First-principles data

At the DFT-r2SCAN level, an O atom (neighbours Zn at 2.00 Å (which has 4 O), Zn at 2.01 Å (5 O), Zn at 2.07 Å (4 O), In at 2.18 Å (5 O); 2.35 Å from the defect) at interstitial H (charge 0; as H on metal; nearest metals Zn at 1.7 Å, Zn at 1.7 Å, Ga at 2.8 Å, In at 3.1 Å and In at 3.2 Å) in amorphous InGaZnO4 (cooled at 3 K/ps) (remark: a learned potential made the glass; the structure isn't a minimum in HSE06; this form is never the stable one in HSE06) shows a net s spin on the atom (in its PAW sphere) of 0.006 electrons and a net p spin on the atom (in its PAW sphere) of 0.154 electrons. According to HSE06 on r2SCAN geometries, an In atom (neighbours O at 2.09, 2.09, 2.16 and 2.24 Å; H at 2.23 Å; nearest metal Ga at 2.83 Å; 2.1 Å from the defect) at an O vacancy holding one H (charge 0; as H on metal; the missing O was bonded to 2 In, 1 Ga and 1 Zn; nearest metals In at 2.0 Å, In at 2.1 Å, In at 2.5 Å, Zn at 2.6 Å and Ga at 3.2 Å) in amorphous InGaZnO_x (In/Ga/Zn molar ratio 3/1/1) (remark: a learned potential made the glass; this form is never the stable one in HSE06) has a net s spin on the atom (in its PAW sphere) of 0.051 electrons, a net p spin on the atom (in its PAW sphere) of 0.037 electrons and a net d spin on the atom (in its PAW sphere) of 0.010 electrons. At the HSE06 on r2SCAN geometries level, an O atom (neighbours Ga at 1.85 Å (which has 4 O), Zn at 1.88 Å (4 O), Zn at 1.91 Å (5 O); 5.19 Å from the defect) at an O vacancy holding one H (charge 0; as H on metal; the missing O was bonded to 3 Ga; nearest metals Ga at 1.8 Å, Ga at 1.9 Å, Ga at 2.3 Å, Ga at 2.9 Å and Ga at 3.3 Å) in non-crystalline Ga-Zn oxide of metal composition Ga:Zn = 5:1 (remark: a learned potential made the glass; this form is never the stable one in HSE06) shows a net s spin on the atom (in its PAW sphere) of 0.009 electrons and a net p spin on the atom (in its PAW sphere) of 0.072 electrons. According to LAK on r2SCAN geometries, an O atom (neighbours Zn at 1.95 Å (which has 4 O), Zn at 2.09 Å (4 O), In at 2.15 Å (5 O), Zn at 2.16 Å (4 O); 2.66 Å from the defect) at interstitial H (charge 0; as H on metal; nearest metals Zn at 1.7 Å, Ga at 3.0 Å, Zn at 3.4 Å, In at 3.4 Å and In at 3.5 Å) in amorphous InGaZnO_x (In/Ga/Zn molar ratio 2/1/2) (remark: a learned potential made the glass; the structure isn't a minimum in HSE06; this form is never the stable one in HSE06) has a net s spin on the atom (in its PAW sphere) of 0.006 electrons and a net p spin on the atom (in its PAW sphere) of 0.104 electrons. At the HSE06 on r2SCAN geometries level, a Ga atom (neighbours O at 1.80, 1.83 and 1.84 Å; nearest metal Ga at 2.60 Å; 1.94 Å from the defect) at an O vacancy (charge +1; the missing O was bonded to 3 Ga; nearest metals Ga at 1.6 Å, Ga at 1.9 Å, Ga at 2.7 Å, Zn at 3.2 Å and Zn at 3.2 Å) in non-crystalline Ga-Zn oxide of metal composition Ga:Zn = 1:1 (remark: a learned potential made the glass; this form is never the stable one in HSE06) shows a net s spin on the atom (in its PAW sphere) of 0.041 electrons, a net p spin on the atom (in its PAW sphere) of 0.087 electrons and a net d spin on the atom (in its PAW sphere) of 0.018 electrons. According to DFT-r2SCAN, an O atom (neighbours Zn at 1.86 Å (which has 3 O), Zn at 1.91 Å (4 O), Zn at 1.97 Å (4 O); 2.17 Å from the defect) at an O vacancy holding one H (charge 0; as H on metal; the missing O was bonded to 1 Ga and 3 Zn; nearest metals Ga at 1.7 Å, Zn at 2.2 Å, Zn at 2.3 Å, Zn at 2.7 Å and Zn at 3.3 Å) in non-crystalline Ga-Zn oxide of metal composition Ga:Zn = 1:5 (remark: a learned potential made the glass; it may ionize in a larger cell; this form is never the stable one in HSE06) has a net s spin on the atom (in its PAW sphere) of 0.005 electrons and a net p spin on the atom (in its PAW sphere) of 0.106 electrons. At the LAK on r2SCAN geometries level, a Ga atom (neighbours O at 1.81, 1.83, 1.86 and 1.87 Å; nearest metal Zn at 2.82 Å; 4.49 Å from the defect) at an O vacancy (charge +1; the missing O was bonded to 4 Zn; nearest metals Zn at 1.8 Å, Zn at 2.2 Å, Zn at 2.2 Å, Zn at 2.5 Å and Zn at 3.3 Å) in non-crystalline Ga-Zn oxide of metal composition Ga:Zn = 1:2 (remark: a learned potential made the glass; it may ionize in a larger cell; this form is never the stable one in HSE06) shows a net s spin on the atom (in its PAW sphere) of 0.004 electrons, a net p spin on the atom (in its PAW sphere) of 0.002 electrons and a net d spin on the atom (in its PAW sphere) of 0.000 electrons. According to DFT-r2SCAN, a Zn atom (neighbours O at 1.93, 1.95 and 2.09 Å; nearest metal Ga at 2.68 Å; 4.52 Å from the defect) at an O vacancy holding one H (charge 0; as H on metal; the missing O was bonded to 1 Ga and 3 Zn; nearest metals Ga at 1.8 Å, Zn at 2.0 Å, Zn at 2.0 Å, Zn at 2.6 Å and In at 3.3 Å) in amorphous InGaZnO_x (In/Ga/Zn molar ratio 1/3/6) (remark: a learned potential made the glass; this form is never the stable one in HSE06) has a net s spin on the atom (in its PAW sphere) of 0.010 electrons, a net p spin on the atom (in its PAW sphere) of 0.029 electrons and a net d spin on the atom (in its PAW sphere) of 0.034 electrons. At the HSE06 on r2SCAN geometries level, an O atom (neighbours Ga at 1.84 Å (which has 4 O), Ga at 1.92 Å (6 O), In at 2.14 Å (6 O); 2.31 Å from the defect) at interstitial H (charge 0; as H on metal; nearest metals Ga at 2.2 Å, In at 2.8 Å, Ga at 2.8 Å, Ga at 3.0 Å and Ga at 3.1 Å) in non-crystalline In-Ga oxide of metal composition In:Ga = 1:5 (remark: a learned potential made the glass; the structure isn't a minimum in HSE06; this form is never the stable one in HSE06) shows a net s spin on the atom (in its PAW sphere) of 0.004 electrons and a net p spin on the atom (in its PAW sphere) of 0.041 electrons. At the LAK on r2SCAN geometries level, an In atom (neighbours O at 2.05, 2.06 and 2.08 Å; nearest metal In at 3.19 Å; 1.56 Å from the defect) with the most spin in its sphere at an O vacancy holding one H (charge 0; as H on metal; the missing O was bonded to 3 In and 1 Ga; nearest metals In at 1.6 Å, Ga at 2.2 Å, In at 2.3 Å, In at 3.3 Å and Ga at 3.6 Å) in amorphous In-Ga oxide (In:Ga = 1:1) (remark: a learned potential made the glass; this form is never the stable one in HSE06) shows a net s spin on the atom (in its PAW sphere) of 0.114 electrons, a net p spin on the atom (in its PAW sphere) of 0.101 electrons and a net d spin on the atom (in its PAW sphere) of 0.003 electrons. At the HSE06 on r2SCAN geometries level, an O atom (neighbours Ga at 1.84 Å (which has 3 O), Ga at 1.91 Å (5 O), Ga at 1.92 Å (4 O); 2.51 Å from the defect) at an O vacancy (charge +1; the missing O was bonded to 3 Ga; nearest metals Ga at 1.7 Å, Ga at 1.9 Å, Ga at 2.1 Å, Ga at 3.0 Å and Ga at 3.5 Å) in amorphous Ga2O3 (remark: a learned potential made the glass; this form is never the stable one in HSE06) shows a net s spin on the atom (in its PAW sphere) of 0.007 electrons and a net p spin on the atom (in its PAW sphere) of 0.044 electrons. According to DFT-r2SCAN, an O atom (neighbours Zn at 1.86 Å (which has 3 O), Zn at 2.06 Å (5 O), Zn at 2.08 Å (4 O), Zn at 2.18 Å (4 O); 3.28 Å from the defect) at an O vacancy (charge +1; the missing O was bonded to 2 In and 2 Zn; nearest metals Zn at 2.0 Å, In at 2.1 Å, In at 2.3 Å, Zn at 2.5 Å and In at 3.2 Å) in amorphous InGaZnO_x (In/Ga/Zn molar ratio 1/1/2) (remark: a learned potential made the glass; this form is never the stable one in HSE06) has a net s spin on the atom (in its PAW sphere) of 0.003 electrons and a net p spin on the atom (in its PAW sphere) of 0.035 electrons. According to LAK on r2SCAN geometries, an O atom (neighbours Ga at 1.81 Å (which has 3 O), Ga at 1.98 Å (6 O), In at 2.02 Å (6 O); 3.26 Å from the defect) at an O vacancy (charge +1; the missing O was bonded to 2 In and 1 Ga; nearest metals Ga at 1.9 Å, In at 2.1 Å, In at 2.7 Å, Ga at 3.5 Å and Ga at 3.5 Å) in non-crystalline In-Ga oxide of metal composition In:Ga = 1:2 (remark: a learned potential made the glass; this form is never the stable one in HSE06) has a net s spin on the atom (in its PAW sphere) of 0.003 electrons and a net p spin on the atom (in its PAW sphere) of 0.060 electrons. At the LAK on r2SCAN geometries level, an In atom (neighbours O at 2.16, 2.19, 2.22, 2.22, 2.25 and 2.31 Å; nearest metal Zn at 3.33 Å; 5.82 Å from the defect) at an O vacancy (charge +1; the missing O was bonded to 4 In; nearest metals In at 1.9 Å, In at 2.2 Å, In at 2.7 Å, In at 2.7 Å and Zn at 3.1 Å) in non-crystalline In-Zn oxide of metal composition In:Zn = 1:1 (remark: a learned potential made the glass; it may ionize in a larger cell; this form is never the stable one in HSE06) shows a net s spin on the atom (in its PAW sphere) of 0.003 electrons, a net p spin on the atom (in its PAW sphere) of 0.001 electrons and a net d spin on the atom (in its PAW sphere) of 0.000 electrons. At the HSE06 on r2SCAN geometries level, an In atom (neighbours O at 2.09, 2.10, 2.11, 2.17 and 2.21 Å; nearest metal Zn at 2.93 Å; 4.61 Å from the defect) at interstitial H (charge 0; as H on metal; nearest metals Zn at 1.7 Å, Zn at 1.8 Å, Zn at 2.9 Å, Zn at 3.2 Å and Zn at 3.2 Å) in non-crystalline In-Zn oxide of metal composition In:Zn = 1:5 (remark: a learned potential made the glass; this form is never the stable one in HSE06) shows a net s spin on the atom (in its PAW sphere) of -0.002 electrons, a net p spin on the atom (in its PAW sphere) of 0.001 electrons and a net d spin on the atom (in its PAW sphere) of 0.002 electrons. At the LAK on r2SCAN geometries level, a Zn atom (neighbours O at 1.93, 1.94, 2.05 and 2.38 Å; nearest metal In at 3.01 Å; 1.83 Å from the defect) at an O vacancy (charge +1; the missing O was bonded to 1 In and 3 Zn; nearest metals Zn at 1.8 Å, In at 2.0 Å, Zn at 2.5 Å, Zn at 2.8 Å and Zn at 3.7 Å) in amorphous InGaZnO_x (In/Ga/Zn molar ratio 5/1/6) (remark: a learned potential made the glass; it may ionize in a larger cell; this form is never the stable one in HSE06) shows a net s spin on the atom (in its PAW sphere) of 0.019 electrons, a net p spin on the atom (in its PAW sphere) of 0.028 electrons and a net d spin on the atom (in its PAW sphere) of 0.013 electrons. At the DFT-r2SCAN level, a Ga atom (neighbours O at 1.80, 1.85 and 1.87 Å; nearest metal Zn at 2.78 Å; 1.67 Å from the defect) with the most spin in its sphere at an O vacancy (charge +1; the missing O was bonded to 2 In and 1 Ga; nearest metals Ga at 1.7 Å, In at 2.2 Å, In at 2.4 Å, Ga at 3.2 Å and Zn at 3.4 Å) in amorphous In-Ga-Zn oxide (In:Ga:Zn = 3:1:2) (remark: a learned potential made the glass; it may ionize in a larger cell; this form is never the stable one in HSE06) shows a net s spin on the atom (in its PAW sphere) of 0.063 electrons, a net p spin on the atom (in its PAW sphere) of 0.085 electrons and a net d spin on the atom (in its PAW sphere) of 0.011 electrons. At the DFT-r2SCAN level, an O atom (neighbours Zn at 2.08 Å (which has 5 O), Zn at 2.09 Å (4 O), In at 2.12 Å (5 O), In at 2.12 Å (6 O); 2.42 Å from the defect) at interstitial H (charge 0; as H on metal; nearest metals Zn at 1.8 Å, Zn at 1.8 Å, Zn at 1.9 Å, Zn at 2.8 Å and In at 3.2 Å) in amorphous In-Zn oxide (In:Zn = 1:2) (remark: a learned potential made the glass; this form is never the stable one in HSE06) shows a net s spin on the atom (in its PAW sphere) of 0.004 electrons and a net p spin on the atom (in its PAW sphere) of 0.073 electrons. According to HSE06 on r2SCAN geometries, an O atom (neighbours Ga at 1.85 Å (which has 5 O), Ga at 2.03 Å (4 O), Zn at 2.04 Å (5 O), In at 2.15 Å (6 O); 2.8 Å from the defect) at an O vacancy (charge +1; the missing O was bonded to 2 Ga; nearest metals Ga at 1.9 Å, Ga at 2.4 Å, Zn at 2.7 Å, Ga at 2.9 Å and Zn at 3.0 Å) in amorphous InGaZnO_x (In/Ga/Zn molar ratio 1/4/1) (remark: a learned potential made the glass; this form is never the stable one in HSE06) has a net s spin on the atom (in its PAW sphere) of 0.009 electrons and a net p spin on the atom (in its PAW sphere) of 0.044 electrons. According to DFT-r2SCAN, an In atom (neighbours O at 2.04, 2.13, 2.22, 2.25 and 2.34 Å; nearest metal Zn at 3.11 Å; 4.52 Å from the defect) at an O vacancy (charge +1; the missing O was bonded to 2 In and 2 Zn; nearest metals Zn at 1.8 Å, Zn at 1.9 Å, In at 2.0 Å, In at 2.4 Å and Ga at 3.7 Å) in amorphous InGaZnO_x (In/Ga/Zn molar ratio 2/1/1) (remark: a learned potential made the glass; it may ionize in a larger cell; this form is never the stable one in HSE06) has a net s spin on the atom (in its PAW sphere) of 0.011 electrons, a net p spin on the atom (in its PAW sphere) of 0.005 electrons and a net d spin on the atom (in its PAW sphere) of 0.001 electrons. According to HSE06 on r2SCAN geometries, a Zn atom (neighbours O at 1.89, 1.98, 2.03 and 2.06 Å; H at 1.98 Å; nearest metal Zn at 2.95 Å; 1.98 Å from the defect) at interstitial H (charge 0; as H on metal; nearest metals Zn at 1.8 Å, Zn at 2.0 Å, In at 2.3 Å, In at 3.0 Å and Zn at 3.1 Å) in non-crystalline In-Zn oxide of metal composition In:Zn = 1:3 (remark: a learned potential made the glass; the structure isn't a minimum in HSE06; this form is never the stable one in HSE06) has a net s spin on the atom (in its PAW sphere) of -0.008 electrons, a net p spin on the atom (in its PAW sphere) of 0.000 electrons and a net d spin on the atom (in its PAW sphere) of 0.025 electrons. At the LAK on r2SCAN geometries level, an H atom (neighbours Zn at 1.75 Å (which has 4 O); nearest O at 2.31 and 2.40 Å) with the most spin in its sphere at interstitial H (charge 0; as H on metal; nearest metals Zn at 1.7 Å, Ga at 2.8 Å, Ga at 2.8 Å, Zn at 3.0 Å and Zn at 3.1 Å) in amorphous In-Ga-Zn oxide (In:Ga:Zn = 1:3:2) (remark: a learned potential made the glass; the structure isn't a minimum in HSE06; this form is never the stable one in HSE06) shows a net s spin on the atom (in its PAW sphere) of 0.270 electrons. According to DFT-r2SCAN, an In atom (neighbours O at 2.09, 2.13, 2.14, 2.15 and 2.30 Å; nearest metal Ga at 3.18 Å; 4.09 Å from the defect) at an O vacancy (charge +1; the missing O was bonded to 1 In and 2 Ga; nearest metals Ga at 1.7 Å, In at 2.1 Å, Ga at 2.6 Å, Ga at 2.6 Å and Ga at 3.4 Å) in amorphous In-Ga-Zn oxide (In:Ga:Zn = 2:3:1) (remark: a learned potential made the glass; this form is never the stable one in HSE06) has a net s spin on the atom (in its PAW sphere) of 0.001 electrons, a net p spin on the atom (in its PAW sphere) of 0.000 electrons and a net d spin on the atom (in its PAW sphere) of 0.000 electrons.